Simulation summary

crystal	space group	case	method	remark	result	measured
Ta5NbC6	C2/m	dilute Cu solute	r2SCAN	-	E_sol(Cu) 2.48 eV; enthalpy of solution of Cu at saturation 2.48 eV; volume change per Cu solute atom -0.7 Å^3; excess of the dissolution enthalpy at saturation over its element-referenced value 0.00 eV	-
In5As3S3	Pmm2	neutral S vacancy	r2SCAN	-	change in total cell magnetization due to one vacancy 0.00 μB	-
magnesium zinc arsenide (MgZn₂As₂)	P3̄m1	(011̄1) surface	r2SCAN+rVV10	-	surface energy σ 0.8 J/m²	-
(011̄5)-oriented In1 Sb1 Se1 surface	P3̄m1	-	r2SCAN+rVV10	-	surface energy σ 0.5 J/m²	-
B6 Cd1 Hf1 O18 Sr6	R3̄	neutral V_O, O-rich chemical potentials	r2SCAN	-	defect formation enthalpy ΔH_f 5.8 eV	-
Ag3 S4 Sb1	Pmn2₁	-	r2SCANh	-	magnetic moment 0.0 μB per atom	-
In2Si2O7	C2/m	-	r2SCAN+rVV10	-	position of the hole polaron level relative to the valence band edge 2.26 eV; E_ST(h⁺) 0.896 eV	-
LaMg4Pd2	P42/mnm	(100) surface, slab: large	r2SCAN	-	r²SCAN adsorption energy of CO -1.771 eV	-
Cu2 Se3 Si1	Cc	-	r2SCAN+rVV10	-	ρ 5.32 g/cc; cohesive energy (E_coh) 3.88 eV atom⁻¹	density 5.237 g/cm³ (β, monoclinic, X-ray density)
lithium manganese iron oxide (Li₅Mn₂Fe₃O₁₀)	P1̄	-	r2SCAN+U	-	magnetic moment 0.0 μB per atom	-
(100)-oriented Ag2 Ge1 Hg1 S2 Te2 surface	C2	-	r2SCAN+rVV10	-	surface energy σ 0.3 J/m²	-
As2 Se2 Te1	P2₁/c	-	r2SCAN+rVV10	-	E_form -0.1 eV atom⁻¹	-
WCr₂ intermetallic	I4/mmm	without spin polarization	r2SCAN	-	ρ 12.30 g/cc; cohesive energy (E_coh) 4.75 eV atom⁻¹; N(E_F) 0.542 per eV per atom	-
Mg1 Na1 O6 W1 Y1	P2₁	-	r2SCAN	-	ρ 6.05 g/cc; decomposition energy (negative if stable) -14 meV/atom; cohesive energy (E_coh) 6.11 eV atom⁻¹	-
Hf1 Li2 O6 Te1	R3	-	r2SCAN+rVV10	-	ρ 6.58 g/cc; decomposition energy (negative if stable) -11 meV/atom; cohesive energy (E_coh) 5.33 eV atom⁻¹	-
Ag1 In3 Sb2 Te2	P4̄m2	Brᵢ	r2SCAN+rVV10, against HSE06's band edges	-	donor energy level below the bottom of the conduction band 0.03 eV; acceptor energy level E_A measured from the top of the valence band 0.42 eV; depth ΔE of the deepest defect level from the closer of E_c and E_v 0.03 eV	-
iridarsenite (IrAs₂)	-	-	r2SCAN+rVV10	-	minimum swap energy ΔE_swap over pairs of unlike atoms 5.25 eV	-
schafarzikite-type MgSb₂O₄	-	-	r2SCAN	-	E_form -1.9 eV atom⁻¹	-
O6 Sb1 Ti1 Y1	P312	-	HSE06	-	calculated smallest valence-to-conduction band separation at the same k-point 4.78 eV; calculated band-gap energy (incl. SOC) 4.63 eV	-
(100)-oriented Al2 O7 Si2 surface	P2₁/c	-	band alignment in G0W0 (on r2SCAN's bands)	-	E_vac − E_VBM at the G0W0 level 11.17 eV; electron affinity χ of the lowest-energy surface from G_0W_0 2.39 eV	-
calcium hafnium oxide (Ca₂HfO₄)	Pbam	-	HSE06 (on a learned potential's structures, which DFT didn't relax again where its forces were small, with any size correction from that potential's own relaxations, and in HSE06's lattice)	-	lowest barrier to long-range interstitial Cu migration with the HSE06 hybrid functional 0.158 eV	-
scandium boride (ScB₄)	P4/mbm	(111) surface	LDA	-	surface energy σ 2.0 J/m²	-
URu₂Zn intermetallic	P4/mmm	-	r2SCAN	-	ρ 13.36 g/cc; decomposition energy (negative if stable) -97 meV/atom; cohesive energy (E_coh) 5.26 eV atom⁻¹; N(E_F) 0.49 per eV per atom	-
mercury cadmium sulfide (HgCd₄S₅)	R3m	(112̄6) surface	r2SCAN+rVV10	perhaps lowered by a distortion	surface energy σ 0.7 J/m²	-